Calculated properties

Crystal	Symmetry	Theory	Result
GaAg4Ca5	P4/mmm	r2SCAN	resistivity times mean free path along worst axis 21.4 ×10⁻¹⁶ Ω m²
In4Se	I4/m	r2SCAN+rVV10	resistivity times mean free path along worst axis 15.3 ×10⁻¹⁶ Ω m²
BiGa2Au2	I4/mmm	r2SCAN	resistivity times mean free path along worst axis 14.1 ×10⁻¹⁶ Ω m²
Ba2Zn3Ga4Sn	P-4m2	r2SCAN	resistivity times mean free path along worst axis 37.9 ×10⁻¹⁶ Ω m²
La3Rh2PdIn3	P-62m	r2SCAN	resistivity times mean free path along worst axis 34.7 ×10⁻¹⁶ Ω m²
SnAl2Au6	C2/m	r2SCAN	resistivity times mean free path along worst axis 18.6 ×10⁻¹⁶ Ω m²
RuTaLa	P4/nmm	r2SCAN	resistivity times mean free path along worst axis 10.4 ×10⁻¹⁶ Ω m²
Ga2RuNiCa	I-4m2	r2SCAN	resistivity times mean free path along worst axis 128 ×10⁻¹⁶ Ω m²
Sn2InTe3	Immm	r2SCAN+rVV10	resistivity times mean free path along worst axis 30.7 ×10⁻¹⁶ Ω m²
CaTiPt	P4/nmm	r2SCAN	resistivity times mean free path along worst axis 52.0 ×10⁻¹⁶ Ω m²
Pt6FeMg	P4/mmm	r2SCAN	resistivity times mean free path along worst axis 9.59 ×10⁻¹⁶ Ω m²; spin polarisation of current 29 %
Ni3As	I-4	r2SCAN	resistivity times mean free path along worst axis 32.2 ×10⁻¹⁶ Ω m²
Fe6ScP4	P-6m2	r2SCAN	resistivity times mean free path along worst axis 46.9 ×10⁻¹⁶ Ω m²
Ag2Pd5Hf	I4/mmm	r2SCAN	resistivity times mean free path along worst axis 27.3 ×10⁻¹⁶ Ω m²
Pt3Cu3In2	Pmmm	r2SCAN	resistivity times mean free path along worst axis 19.2 ×10⁻¹⁶ Ω m²
Ag2Sr3Ge4	C2/m	r2SCAN	resistivity times mean free path along worst axis 62.7 ×10⁻¹⁶ Ω m²
Ni4In2N	I4/mmm	r2SCAN	resistivity times mean free path along worst axis 26.2 ×10⁻¹⁶ Ω m²; spin polarisation of current 2 %
Zn2Na11O8	Pmm2	r2SCAN	resistivity times mean free path along worst axis 369 ×10⁻¹⁶ Ω m²; spin polarisation of current -99 %
Ag3GaAl2	P21/m	r2SCAN	resistivity times mean free path along worst axis 17.1 ×10⁻¹⁶ Ω m²
BiAg5Se5	C2/m	r2SCAN	resistivity times mean free path along worst axis 39.5 ×10⁻¹⁶ Ω m²
Pd4MgSr2As3	P-4m2	r2SCAN	resistivity times mean free path along worst axis 28.1 ×10⁻¹⁶ Ω m²
RuCo2ZrB	P4/mmm	r2SCAN	resistivity times mean free path along worst axis 29.5 ×10⁻¹⁶ Ω m²
Al5TiMg2	I4/mmm	r2SCAN	resistivity times mean free path along worst axis 17.0 ×10⁻¹⁶ Ω m²
TmRh2Si2	I4/mmm	r2SCAN	resistivity times mean free path along worst axis 18.8 ×10⁻¹⁶ Ω m²